Calculated properties

## NiYP in P63/mmc
r2SCAN results
density: 5.88 g/cm³
energy above competing phases: -54 meV/atom
cohesive energy: 5.39 eV/atom
states at Fermi level: 0.53 per eV per atom

## MAX-phase InZr2N
r2SCAN+rVV10 results
density: 7.46 g/cm³
energy above competing phases: -15 meV/atom
cohesive energy: 6.12 eV/atom
states at Fermi level: 0.40 per eV per atom
measured: density 7.53 g/cm³ (theoretical density from lattice parameters)

## Be2LaCaSi2 in P-3m1
r2SCAN results
density: 3.54 g/cm³
energy above competing phases: 35 meV/atom
cohesive energy: 4.33 eV/atom
states at Fermi level: 0.28 per eV per atom

## InP3 in R-3m
r2SCAN results
density: 4.23 g/cm³
cohesive energy: 3.28 eV/atom
states at Fermi level: 0.11 per eV per atom

## TlHg3TbBa3 in P4mm
r2SCAN results
density: 8.59 g/cm³
energy above competing phases: 34 meV/atom
states at Fermi level: 0.74 per eV per atom

## Pd3H2 in P-3m1
r2SCAN+rVV10 results
density: 10.86 g/cm³
energy above competing phases: 17 meV/atom
cohesive energy: 3.67 eV/atom
states at Fermi level: 0.25 per eV per atom

## PbMgC2O6 in R32
r2SCAN results
density: 4.99 g/cm³
energy above competing phases: 26 meV/atom
cohesive energy: 5.51 eV/atom

## TlBa3N in Pnma
r2SCAN results
density: 6.00 g/cm³
energy above competing phases: 35 meV/atom
cohesive energy: 3.13 eV/atom
states at Fermi level: 0.37 per eV per atom